crystal & space group & theory & remark & nonlinear optical coefficient d$_{33}$ [pm/V] & nonlinear optical coefficient d$_{31}$ [pm/V] & nonlinear optical coefficient d$_{32}$ [pm/V] \\
\hline
orthorhombic Sc$_{3}$AlO$_{6}$ & Cmc2$_{1}$ & r2SCAN & signs depend on the cell's orientation & -2.19 & 1.16 & 0.43 \\